Computed values

r²SCAN+rVV10 predicts that 1T-PtS2 monolayer, free-standing, with adjacent upper-face and lower-face S vacancies at minimum separation and one Ca atom (at the saddle point for penetration through the sheet) has a distance of the atom from the monolayer mid-plane of 1.88 Å, a Ca Bader charge of 1.49 e, a m_Hirshfeld(Ca) of 0.11 μ_B, a spin moment of the whole cell (N↑ − N↓) of 0.0 μ_B, a shortest Ca–Pt distance d_min of 2.80 Å and an energy cost of deforming the sheet of 2.52 eV.
r²SCAN predicts that an O vacancy near the interface of amorphous Al2O3 on ZnO(11-20) (0.6 Å into the ZnO from interface 2, at a site bonded to 1 Al + 3 Zn, Fermi level at the VBM of ZnO, against O2 molecules) (remark: one site in one model; not checked against measurements) has an E_f (q = +2) of 1.35 eV, an E_f (q = +1) of 3.06 eV and an E_f (q = 0) of 4.37 eV.
r²SCAN + T-matrix and Boltzmann transport gives As on Mg's site in MgO (Fm-3m) (neutral, 1 unpaired electron) (remark: this method missed its lab check; leaves out scattering by the defect's spin or reorientation) a critical defect density n_c for a 10% loss of lattice thermal conductivity (LTC) at room temperature of 1.6e+19 cm^-3 and a critical defect density n_c for a 50% loss of lattice thermal conductivity (LTC) at room temperature of 2.4e+20 cm^-3.
r²SCAN+rVV10 gives the reaction Hf-O + HCl → Hf-Cl + H-O of one molecule with one Hf-O bond in amorphous Hf2Si2O5N2 (at the bond with the lowest transition state found) (remark: barely checked against measurements; a learned potential made the glass; probably about 0.2 eV too low, to judge by coupled cluster on molecules; the search is unsure in glasses with a metal; the molecule may have easier ways to react; the attacked bond doesn't fully break) a ΔE‡ relative to the molecule's lowest minimum beside the bond of 0.08 eV.
r²SCAN on HSE06 geometries gives the (Mn(Ga)–As(N)) defect complex in wurtzite GaN (P63mc) (charge +2, spin 1, about C3v symmetry, nucleus: Ga with 4 N at 1.94 to 1.98 Å, 4.75 Å from the atom with the most spin) a ⁶⁹Ga quadrupolar coupling constant C_Q of 13.2 MHz and a Voronoi spin population of the atom of 0.001 electrons.
rev-vdW-DF2//r²SCAN+rVV10 predicts that the reaction OH(surface) + HBr(g) → Br(surface) + H2O(g) on hydroxylated bixbyite Y2O3(111), with 3.1 bridging OH per nm², after replacing 1.0 OH per nm² by Br (1.94 nm² supercell) (remark: not checked against measurements) has a ΔE_r averaged over coverage from 0 to this value of -1.08 eV and an average ΔE of reaction over the coverage range from 0.5 per nm² to the present coverage of -1.06 eV.
rev-vdW-DF2//r²SCAN+rVV10 predicts that the reaction O(surface) + H2S(g) → S(surface) + H2O(g) on initially bare rutile TiO2(110), after replacing 1.7 O per nm² by S (1.15 nm² supercell) (remark: not checked against measurements; sensitive to the slab's thickness) has a ΔE_r averaged over coverage from 0 to this value of 0.67 eV and an average ΔE of reaction over the coverage range from 0.9 per nm² to the present coverage of 0.67 eV.
harmonic transition-state theory on rev-vdW-DF2 predicts that the reaction TiCpNCl3* → TiCpCl3* + N* on N/Ti-terminated TiN(100) (remark: this method missed its lab check on barriers; an adsorbed state has a lower form, perhaps behind a barrier; no saddle was found on the path) has a log10 of the reverse reaction rate per site in s⁻¹ at unit coverages and 300 °C of 9.0.
r²SCAN+rVV10 on rev-vdW-DF2 geometries predicts that an ordered monolayer of the carboxylic acid C11H5F17O2 (R-COOH → RCOO* + ½ H2, R = 1H,1H,2H,2H-perfluorodecyl) on Ta-terminated (0001) face of θ-TaN (remark: this kind of calculation missed its lab check; at one density or more, a carboxylate has bent over, and binds through its carbon too) has a SAM packing density with the lowest energy per adsorbate (2.69 vs 3.36 vs 3.84) of 2.69 molecules/nm².
ωB97X-D3(BJ) predicts that the reactant complex of the gas-phase oxidative addition Rh(C2H4)(acac) + PH3 → RhH(C2H4)(acac)(PH2) (singlet; acac: acetylacetonate) has a phosphorus–hydrogen distance for the bond that the reaction cleaves of 1.41 Å, a bond order (Mayer) of the P–H bond broken on going from reactants to products of 0.94, a r_Rh–P (bond formed during the reaction) of 2.19 Å, a Rh-P MBO (bond formed on reaction) of 0.96, a r_Rh–H (bond formed during the reaction) of 3.13 Å and a Rh-H MBO (bond formed on reaction) of 0.00.
ωB97M-V/SMD//B3LYP-D4 with no outer waters predicts that the aqueous conversion of [Ba(C6H5O7)(H2O)5]⁻ (distorted dodecahedral, singlet, ligand bound by 1 alcohol OH and 2 carboxyl O, protonated at coordinated alcohol O) to [Ba(C6H5O7)(H2O)6]⁻ (capped square antiprismatic, singlet, ligand bound by 3 carboxyl O, protonated at alcohol O) (balanced by liquid water; ligand, in any protonation state: citrate) (remark: not checked against measurements) has a ΔG⦵ at 25 °C of 32.2 kJ mol⁻¹.
r²SCAN on r²SCAN+rVV10 geometries predicts that the reaction Si-CH3 + H2S → Si-SH + CH4 of one molecule with one Si-CH3 bond in organosilicate glass (SiCOH) with one methyl group to each Si (modelled as Si22C22O33H66) (at one 1.84 Å bond picked for a low transition state, with the attacked Si bonded to 3 O and 1 C, and the leaving C to 3 H and 1 Si at angles of 111°, 111° and 112° to the bond) (remark: the same calculation in r2SCAN+rVV10 missed its lab check on reaction energies; the glass is a bond-switching model) has a reaction energy (relative to the gas-phase molecule and pristine glass, by-product in the gas phase, negative if exothermic) of -0.65 eV.